CuZnO2 (P3m1) was studied in DFT (PBE), where its lattice parameter a equals 3.236 Å, its c lattice constant equals 5.336 Å, its density ρ equals 5.521 g/cc, its average nearest-neighbor distance equals 1.970 Å and its average bond length from Zn to its 4 closest atoms equals 1.990 Å.
silver subfluoride (Ag2F) (P-3m1) was studied in DFT (PBEsol), where its lattice parameter a equals 2.941 Å, its c lattice constant equals 5.735 Å, its density ρ equals 9.070 g/cc, its average nearest-neighbor distance equals 2.451 Å and its average bond length from Ag to its 3 closest atoms equals 2.451 Å. In the lab, Ag2F (P-3m1) shows a = 2.996, c = 5.691 Å (hexagonal, CdI2 type, X-ray powder diffraction) and a density of 8.57 g/cm³.
Within PBE+D3(BJ), a two-dimensional structure of Mo1 S1 Te1 (bilayer, one layer rotated by 180°, S at the hollow site) is found to have a lattice parameter a of 3.322 Å, an average nearest-neighbor distance of 2.516 Å, a separation of the outermost nuclei along the surface normal of 9.877 Å and a vertical separation of the two layer centers of 6.491 Å.
A two-dimensional structure of Sb2 Se1 Te2 was studied in PBE+D3(BJ), where its lattice parameter a equals 4.160 Å, its average nearest-neighbor distance equals 2.947 Å and its separation of the outermost nuclei along the surface normal equals 7.285 Å.
A two-dimensional structure of ordered In₀.₅Ga₀.₅S (bilayer, one layer rotated by 180°, S directly above Ga) was studied in PBE+D3(BJ), where its lattice parameter a equals 3.726 Å, its average nearest-neighbor distance equals 2.446 Å, its separation of the outermost nuclei along the surface normal equals 12.90 Å and its vertical separation of the two layer centers equals 7.952 Å.
Within rev-vdW-DF2, a two-dimensional structure of Br2 Pb1 is found to have a lattice parameter a of 4.396 Å, an average nearest-neighbor distance of 3.057 Å and a separation of the outermost nuclei along the surface normal of 3.409 Å.
In2SbBi (R3m) was studied in DFT (PBEsol), where its lattice parameter a equals 4.679 Å, its c lattice constant equals 22.94 Å, its density ρ equals 6.419 g/cc, its average nearest-neighbor distance equals 2.847 Å and its average bond length from In to its 4 closest atoms equals 2.866 Å.
Within rev-vdW-DF2, a two-dimensional structure of C (bilayer, parallel stacking, C over C) is found to have a lattice parameter a of 2.468 Å, an average nearest-neighbor distance of 1.425 Å, a separation of the outermost nuclei along the surface normal of 3.500 Å and a vertical separation of the two layer centers of 3.500 Å.